Calculated properties

## Mo(PF2)(PF3)2* → Mo(PF2)(PF3)* + PF3* on Mo(110)
optB88-vdW//rev-vdW-DF2 results
remark: this method puts whole depositions too far uphill
ΔE of reaction with adsorbates at infinite separation: -0.68 eV

## clean (0001) surface of cobalt, etch step CCl4(g) → CCl3 (on 2 Co) + Cl (on 3 Co), where the CCl3 is held only through its Cl, with no bond from its C to the surface (CCl4 breaking its C-Cl bond), 0.84 nm² slab cell
rev-vdW-DF2//r2SCAN+rVV10 results
remark: not checked against measurements; a far lower form of the product probably exists; a structure isn't fully relaxed
reaction energy from the separated reactants to the product: -1.27 eV

## reaction of Ru(OH)* with H* forming Ru* and H2O* on Ru(10-11)
optB88-vdW//rev-vdW-DF2 results
remark: this method puts whole depositions too far uphill
ΔE of reaction with adsorbates at infinite separation: 0.94 eV

## surface reaction SiHCl2_ads → SiCl2_ads + H_ads on tetragonal MoSi2(110) terminated by both Mo and Si atoms
optB88-vdW//rev-vdW-DF2 results
remark: not checked against measurements
ΔE of reaction with adsorbates at infinite separation: 0.24 eV

## amorphous Ta2O5 surface bearing 4.7 OH groups per nm², reaction O-H* + HfCl4 → O-HfCl3* + HCl, in-plane cell area 1.27 nm²
rev-vdW-DF2//r2SCAN+rVV10 results
remark: not checked against measurements; one patch of a glass that a learned potential made; other bonds change too; the slab has a lower form
ΔEr for non-interacting reactants going to non-interacting products: -1.23 eV
desorption energy of the gaseous by-product: 0.30 eV

## the reaction CH2OH* → CH2* + OH* on Al-terminated Al3Ti(110)
optB88-vdW//rev-vdW-DF2 results
remark: not checked against measurements
ΔE of reaction with adsorbates at infinite separation: -1.49 eV

## decomposition of surface-bound CF3C(O)CC(O)CF2O to surface-bound CF2C(O)CC(CF3)O and oxygen adatom on Cu(111)
optB88-vdW//rev-vdW-DF2 results
remark: not checked against measurements
ΔE of reaction with adsorbates at infinite separation: 1.20 eV

## hydroxylated tetragonal SrTiO3(001), SrO-ended, with 3.3 OH that bridge two Sr and 3.3 lattice OH per nm², etch step *Sr + *OH + HCl(g) + H2O(g) → *Sr-Cl + H2O(g) + H2O(g) (HCl turning OH into H2O, with H2O as the proton's relay, with its Cl going to Sr), 1.21 nm² slab cell
HSE06-D3(BJ)//r2SCAN+rVV10 results
remark: not checked against measurements; the surface is metastable, as it has a lower form
energy change of reaction, separated reactants to products after desorption: -1.25 eV

## amorphous Si-O-C network in which 9% of the atoms are C and none are H (model stoichiometry Si42C10O64), reaction Si-C + HF → Si-F + H-C of one molecule with one Si-C bond, one 1.97 Å bond chosen for a low-energy saddle point, first shell 2 O + 2 C around the attacked Si and 4 Si around the leaving C, whose remaining bonds make angles of 84°, 104° and 129° with that bond
rev-vdW-DF2 on r2SCAN+rVV10 geometries results
remark: the same calculation in r2SCAN+rVV10 missed its lab check on reaction energies; the glass is a bond-switching model
ΔE_rxn (vs. free molecule + empty glass, negative = favourable): -0.60 eV

## amorphous TiO2 surface bearing 4.1 OH groups per nm², reaction SiMe3(NMe2) → SiMe3* + NMe2* (SiMe3(NMe2) = (dimethylamino)trimethylsilane), in-plane cell area 1.46 nm²
HSE06-D3(BJ)//r2SCAN+rVV10 results
remark: not checked against measurements; one patch of a glass that a learned potential made
ΔEr for forming the adsorbed products from the non-interacting reactants, with the surface annealed: -1.46 eV

## NH3* → NH2* + H* on Al/Rh-terminated RhAl(110)
r2SCAN+rVV10//rev-vdW-DF2 results
remark: not checked against measurements
ΔE of reaction with adsorbates at infinite separation: -0.17 eV

## aluminum–ligand bond scission Al(CH3CH(CH2)CH3)Cl2* → AlCl2* + CH3CH(CH2)CH3* on Al/Sc-terminated Al3Sc(111)
rev-vdW-DF2 results
remark: this method puts whole depositions too far uphill
ΔE of reaction with adsorbates at infinite separation: 0.28 eV

## decomposition SiH2I* → SiH2* + I* over MnP-structured RhSi (011), Si termination, axes b < a < c
RPBE//rev-vdW-DF2 results
remark: not checked against measurements
ΔE of reaction with adsorbates at infinite separation: 0.12 eV

## Co(PF3)3* → Co(PF3)2* + PF3* on Co/Si-terminated CoSi(100)
RPBE//rev-vdW-DF2 results
remark: this method puts whole depositions too far uphill; a bond is so stretched that an adsorbate may be little more than its pieces
ΔE of reaction with adsorbates at infinite separation: -1.40 eV

## the reaction CH2NH2* → CHNH2* + H* on Si-terminated Mo3Si(110)
rev-vdW-DF2 results
remark: not checked against measurements
ΔE of reaction with adsorbates at infinite separation: 0.48 eV

## hydroxylated HfO2 (monoclinic) (-111), 2.3 terminal + 2.3 bridging OH/nm^2, reaction O-Hf(NMe2)3* + O3 → O-Hf(NMe2)2(NMeCH2-OOOH)* (oxidant's insertion; following O-H* + Hf(NMe2)4 → O-Hf(NMe2)3* + HNMe2; the grafted Hf is bonded to two O of the surface), in-plane supercell area 1.31 nm²
r2SCAN+rVV10 results
remark: not checked against measurements
reaction energy relative to the separated reactants: -2.53 eV

## step in which adsorbed TiF4 and adsorbed SiH3 react to give adsorbed TiF3 and adsorbed SiH3F on Si-terminated C54-TiSi2(111)
optB88-vdW//rev-vdW-DF2 results
remark: this method puts whole depositions too far uphill
ΔE of reaction with adsorbates at infinite separation: -0.17 eV

## the reaction WO2Cl2* + Zn* → WO2Cl* + ZnCl* on W(110)
RPBE//rev-vdW-DF2 results
remark: this method puts whole depositions too far uphill; a pose with a barely broken bond is lower
ΔE of reaction with adsorbates at infinite separation: -0.36 eV

## AlH3(N(CH3)3)* → AlH3* + N(CH3)3* on Al/Ir-terminated IrAl(110)
RPBE//rev-vdW-DF2 results
remark: this method puts whole depositions too far uphill; a bond is so stretched that an adsorbate may be little more than its pieces
ΔE of reaction with adsorbates at infinite separation: 0.37 eV

## amorphous SiBCN with 8% H (modelled as Si28B24N54C8H10), reaction Si-N + H2 → Si-H + H-N of one molecule with one Si-N bond, at one 1.97 Å bond picked for a low transition state, with the attacked Si bonded to 4 N, and the leaving N to 1 B and 3 Si at angles of 82°, 106° and 126° to the bond
rev-vdW-DF2 on r2SCAN+rVV10 geometries results
remark: the same calculation in r2SCAN+rVV10 missed its lab check on reaction energies; the glass is a bond-switching model; this glass's gap and easiest reactions may be those of defects
ΔE_rxn (vs. free molecule + empty glass, negative = favourable): 0.21 eV

## stepped H-terminated 4H-SiC(0001) surface with bilayer-high steps, reaction H* + H* → H2(g) (recombinative desorption) at an atom of a step's edge and the lower terrace's nearest (C-H and Si-H), in-plane supercell area 2.62 nm²
RPBE//r2SCAN+rVV10 results
remark: not checked against measurements
reaction energy to the separated products: 3.33 eV
reaction energy to the adsorbed products, before desorption: 3.35 eV
desorption energy of the gaseous product: -0.02 eV

## a-Si2N2O (NH2: 1.7 nm⁻², OH: 3.4 nm⁻², NH: 3.4 nm⁻²), reaction NH2* + BuSH → SBu* + NH3 (BuSH = butanethiol), in-plane cell area 1.18 nm²
rev-vdW-DF2//r2SCAN+rVV10 results
remark: not checked against measurements; its edge-sharing tetrahedra may be unusually reactive; one patch of a glass that a learned potential made; the slab has a lower form
ΔEr for non-interacting reactants going to non-interacting products: -0.20 eV

## amorphous Al2O3 surface bearing 7.2 OH groups per nm², reaction O-H* + BuCN → O-(BuCN·H)* (BuCN = pentanenitrile), in-plane cell area 1.11 nm²
rev-vdW-DF2//r2SCAN+rVV10 results
remark: not checked against measurements; one patch of a glass that a learned potential made; the slab has a lower form
ΔE_rxn (separated reactants → adsorbed products): -0.64 eV

## reaction Sc(acac)3* → Sc(acac)2* + acac* on Sc/Si-terminated ScSi(010) (axes c < a < b), acac: acetylacetonate
rev-vdW-DF2 results
remark: this method puts whole depositions too far uphill; the program warned about an electronic state
ΔE of reaction with adsorbates at infinite separation: -0.85 eV